Calculated properties

An ordered alloy with B on 1 of 2 Al sites in AlN (P63mc) (wurtzite structure, neutral AlBN2 cell of symmetry P3m1, B fills whole (0001) planes, in tension along [0001], other stresses relaxed) was studied in r²SCAN (remark: on a k-mesh that may miss the band edges), where its calculated band gap at 0% tensile strain (highest occupied to lowest unoccupied level, zero if the solute adds carriers) equals 4.87 eV, its calculated band gap at 1% tensile strain (highest occupied to lowest unoccupied level, zero if the solute adds carriers) equals 4.75 eV, its calculated band gap at 2.5% tensile strain (highest occupied to lowest unoccupied level, zero if the solute adds carriers) equals 4.58 eV, its calculated band gap at 5% tensile strain (highest occupied to lowest unoccupied level, zero if the solute adds carriers) equals 4.33 eV, its calculated band gap at 7.5% tensile strain (highest occupied to lowest unoccupied level, zero if the solute adds carriers) equals 4.01 eV and its calculated band gap at 10% tensile strain (highest occupied to lowest unoccupied level, zero if the solute adds carriers) equals 3.74 eV.